We ran HSE06 on Ti-site Cu (Cu$_{Ti}$) in tetragonal STO (I4/mcm) (charge -2, spin 1/2, about C1 symmetry, nucleus: Cu with 6 O at 1.98 to 2.11 Å, part of the defect and with the most spin) (remark: transition-metal guests' couplings missed their lab check; some of the distortion may be the host's own; the orbital term is left out, and may be large) and found that its axial ⁶³Cu hyperfine coupling b (A∥ = a + 2b) is 298 MHz.
We ran HSE06 on Cu on Hf's site in HfZrO4 (Pc) (polar orthorhombic phase, Hf and Zr in alternate (001) planes, charge 0, spin 3/2, about C1 symmetry, nucleus: Cu with 6 O at 1.96 to 2.17 Å, part of the defect and with the most spin) (remark: transition-metal guests' couplings missed their lab check; a lower, rearranged state exists; the orbital term is left out, and may be large) and found that its axial ⁶³Cu hyperfine coupling b (A∥ = a + 2b) is 15.2 MHz.
When Ti-site Cu (Cu$_{Ti}$) in rutile titanium dioxide (P4$_2$/mnm) (charge +2, spin 5/2, about C1 symmetry, nucleus: Cu with 6 O at 1.95 to 1.97 Å, part of the defect and with the most spin) is calculated with r2SCAN on HSE06 geometries (remark: transition-metal guests' couplings missed their lab check; a lower, rearranged state exists; the orbital term is left out, and may be large), the axial ⁶³Cu hyperfine coupling b (A∥ = a + 2b) is -4.53 MHz.
When Al-site Cu (Cu$_{Al}$) in α-aluminum oxide (charge 0, spin 1, about C3 symmetry, nucleus: Cu with 6 O at 1.93 to 2.00 Å, part of the defect and with the most spin) is calculated with r2SCAN on HSE06 geometries (remark: transition-metal guests' couplings missed their lab check; the orbital term is left out, and may be large), the axial ⁶³Cu hyperfine coupling b (A∥ = a + 2b) is -3.95 MHz.
We ran HSE06 on the N–Cu complex (N$_{O}$–Cu$_{Zn}$) in wurtzite zinc oxide (P6$_3$mc) (charge +2, spin 1, about Cs symmetry, nucleus: Cu with 2 O at 1.85 Å and 1 N at 1.87 Å, part of the defect, 1.87 Å from the atom with the most spin) (remark: transition-metal guests' couplings missed their lab check; the orbital term is left out, and may be large) and found that its axial ⁶³Cu hyperfine coupling b (A∥ = a + 2b) is -112 MHz.
We ran r2SCAN on HSE06 geometries on C on Si's site next to interstitial Cu in α-quartz SiO2 (P3221) (charge 0, spin 1/2, about C2 symmetry, nucleus: Cu with 2 O at 1.78 Å and 1 C at 1.91 Å, part of the defect and with the most spin) (remark: transition-metal guests' couplings missed their lab check; the orbital term is left out, and may be large) and found that its axial ⁶³Cu hyperfine coupling b (A∥ = a + 2b) is -212 MHz.
When Cu on Si's site in Si2N2O (Cmc21) (charge -1, spin 1, about C1 symmetry, nucleus: Cu with 1 O at 1.82 Å and 3 N at 1.87 to 1.91 Å, part of the defect and with the most spin) is calculated with DD-PBE0 on HSE06 geometries (remark: transition-metal guests' couplings missed their lab check; the orbital term is left out, and may be large), the axial ⁶³Cu hyperfine coupling b (A∥ = a + 2b) is -37.8 MHz.
When Cu at a substitutional site (Cu$_{Si}$) in silicon-I (charge 0, spin 1/2, about Cs symmetry, nucleus: Cu with 4 Si at 2.28 to 2.37 Å, part of the defect, 2.37 Å from the atom with the most spin) is calculated with DD-PBE0 on HSE06 geometries (remark: transition-metal guests' couplings missed their lab check; not the lowest state that a search found; not HSE06's ground state; may be spin-contaminated; sensitive to the k-mesh; rough, as it's sensitive to the k-mesh; the orbital term is left out, and may be large), the axial ⁶³Cu hyperfine coupling b (A∥ = a + 2b) is -58.3 MHz.